DFT results

Crystal	Theory	Remark	d_min(Ru_ads-Ru_surf) [Å]	Shortest C–Ru bond length between adsorbate and surface [Å]	Shortest Cl–Ru bond length between adsorbate and surface [Å]	r(Ru–C) within the adsorbate [Å]	r(C–C) within the adsorbate [Å]	r(C–H) within the adsorbate [Å]
Ru(C2H4)Cl3 adsorbed on Ru(0001)	rev-vdW-DF2	some starts fell apart, so it may be short-lived	2.45	2.16	2.40	2.10	1.52	1.15